* rhombohedral ordered GaSe0.5S0.5 (No. 160), uniaxial strain ∥ [1-100]: +0.5%: DFT (LDA) total energy per atom referenced to zero strain 0.167 meV per atom, uniaxial tensile stress (negative in compression) 0.527 GPa
* LiHfIrGe (F-43m), +1.5% shear strain between [001] and [110]: BEEF-vdW total energy per atom referenced to zero strain 1.092 meV per atom, τ_shear 1.534 GPa
* monoclinic CuAgB2S2Se2 (No. 5), under biaxial strain of +0.8% in the (010) plane: PET-OMat-S (machine-learned potential) total energy per atom referenced to zero strain 0.614 meV per atom, avg. in-plane stress (+ = tension) 0.753 GPa
* tetragonal InAl2P3 (No. 119), uniaxial strain ∥ [001]: +3%, transverse dimensions constant: DFT (LDA) total energy per atom referenced to zero strain 7.004 meV per atom, uniaxial tensile stress (negative in compression) 3.403 GPa
* GaBP2 (R3m), +3% biaxial strain in the (0001) plane, other dimensions held: DFT-PBEsol total energy per atom referenced to zero strain 21.47 meV per atom, avg. in-plane stress (+ = tension) 6.931 GPa
* MnFe2Ni (I4/mmm), -1% biaxial strain in the (001) plane: MEAM (force field) total energy per atom referenced to zero strain 1.075 meV per atom, avg. in-plane stress (+ = tension) -1.522 GPa
* BaSrCu3O5 (Amm2), -3% biaxial strain in the (001) plane, other dimensions held: DFT-PBEsol (remark: doubtful: two programs disagree under PBEsol) total energy per atom referenced to zero strain 19.42 meV per atom
* monoclinic Y4AsP2Se (No. 10), under biaxial strain of -1.5% in the (001) plane: PET-OMat-S (machine-learned potential) total energy per atom referenced to zero strain 4.781 meV per atom, avg. in-plane stress (+ = tension) -2.201 GPa